First-principles data

CoNi3GeSi3 (Pm), +3% biaxial strain in the (010) plane, other dimensions held; PBEsol; density of states within about 0.2 eV of the Fermi level 0.315 states/eV per atom; energy relative to the unstrained cell 23.94 meV/atom; mean in-plane stress, positive in tension 9.950 GPa
Hf2Ti3C5 (R-3m), +0.5% biaxial strain in the (0001) plane; PBE; lattice constant a 3.182 Å; lattice constant c 38.44 Å; density 8.284 g/cm³; mean distance to the nearest neighbour 2.233 Å; shortest distance from C to its first shell of neighbours 2.208 Å; longest distance from C to its first shell of neighbours 2.288 Å
Sc2ZnSi (P4/mmm), at 4.5 GPa; LDA; theoretical band gap 0.00 eV
Co4NiSi10 (R-3m), -4.5% biaxial strain in the (10-10) plane; PET-OMat-S (machine-learned potential); volume 12.4 Å³ per atom
NbMn2Al (Fm-3m), spins alternating (110) planes; PBE; magnetic moment 0.00 μB per atom
BiFeO3 (R3c), +1.5% biaxial strain in the (0001) plane; PBEsol (remark: not the ground state); strain normal to the (0001) plane -1.493 %
AgSbOTe (P3m1); PBEsol; volume 21.1 Å³ per atom
Si2C3 (I-4m2), +2.4% uniaxial strain along [001]; GFN1-xTB (tight binding) (remark: doubtful); hole mass (harmonic mean over directions) 1.040 m_e